crystal  space group  system  method  remark  substitution energy [eV]
Ge1 N8 Si2 Sn3  R3m  phosphorus at the nitrogen position (next to 2 Si and 2 Sn), 1/16 substitution  r²SCAN  -  2.69
ScAlO3 perovskite  -  lithium at the aluminum position, 1/8 substitution  r²SCAN+rVV10  doubtful: it includes the strain energy of another functional's geometry  7.92
ilmenite CdSnO3  R-3  sulfur at the oxygen position, 1/24 substitution  BLYP  doubtful: it includes the strain energy of another functional's geometry  2.55
Sb2 Se2 Te1  R-3m  aluminum at the antimony position, 1/26 substitution  rVV10  -  -0.78